DFT results

Within GGA-PBEsol, MgCd₄S₃Te₂ (R3m, rhombohedral) is found to have a heat of formation of -0.57 eV/atom.